Q: What does hybrid DFT (HSE06) give for Cu2SiSe3 (space group Cc) (carriers: electrons)?
A: The me* (HSE06, lightest direction) is 0.14 m₀, the me* (HSE06, heaviest direction) is 0.21 m₀, the assured electron DOS mass mde calculated with the HSE06 hybrid functional is 0.17 m₀, the HSE06 Fermi surface complexity factor for electrons is 0.9, the assured electron Fermi-surface complexity factor Nv*K* at the HSE06 level is 0.9 and the smallest HSE06-calculated vertical energy difference between the electron band and the next band near the CB edge is 0.74 eV.